| Formula | Symmetry | Case | Functional | Remark | Result |
|---|---|---|---|---|---|
| monoclinic InGaZnO₄ (IGZO) | P2/m | substitutional N on the O site, Ga and Zn ordered in rows, charge 0, spin 1/2, on the O site with 2 Ga and 2 Zn at a mean 2.03 Å, about Cs symmetry, nucleus: O with 2 Ga at 1.88 to 2.20 Å and 2 Zn at 1.97 to 1.98 Å, 2.77 Å from the atom with the most spin, mean of 2 alike | r2SCAN on HSE06 geometries | - | quadrupole coupling eQVzz/h of ¹⁷O 2.83 MHz; net spin on the atom (in its Voronoi cell) 0.035 electrons |
| baddeleyite-type hafnium dioxide | - | substitutional Ru on the Hf site, charge +2, spin 1, about C1 symmetry, nucleus: O with 1 Ru at 1.98 Å and 2 Hf at 2.11 Å, 1.98 Å from the atom with the most spin | r2SCAN on HSE06 geometries | - | quadrupole coupling eQVzz/h of ¹⁷O -6.17 MHz; net spin on the atom (in its Voronoi cell) 0.048 electrons |
| quartz (silicon dioxide) | P3₂21 | substitutional Be on the Si site, charge -1, spin 1/2, about C1 symmetry, nucleus: O with 1 Si at 1.61 Å and 1 Be at 1.65 Å, with the most spin | r2SCAN on HSE06 geometries | the sign means little, as η is near 1 | quadrupole coupling eQVzz/h of ¹⁷O 7.50 MHz |
| α-Al2O3 | R-3c | C on Al's site next to interstitial O, charge 0, spin 1/2, about C1 symmetry, nucleus: O with 1 C at 1.32 Å and 2 Al at 1.93 to 1.98 Å, 3.45 Å from the atom with the most spin | PBEsol on HSE06 geometries | this charge is never the stable one; the sign means little, as η is near 1 | quadrupole coupling eQVzz/h of ¹⁷O 7.46 MHz |
| anatase (titania) | - | substitutional Al on the Ti site, charge +1, spin 1, about Cs symmetry, nucleus: O with 3 Ti at 1.91 to 2.00 Å, 2.73 Å from the atom with the most spin, mean of 2 alike | PBEsol on HSE06 geometries | a lower, rearranged state exists; the sign means little, as η is near 1 | quadrupole coupling eQVzz/h of ¹⁷O -0.92 MHz |
| bixbyite indium sesquioxide | Ia-3 | substitutional N on the O site, charge 0, spin 1/2, about C1 symmetry, nucleus: O with 4 In at 2.11 to 2.27 Å, 2.88 Å from the atom with the most spin | HSE06 | the sign means little, as η is near 1 | quadrupole coupling eQVzz/h of ¹⁷O -2.31 MHz; field-gradient asymmetry η 0.98 |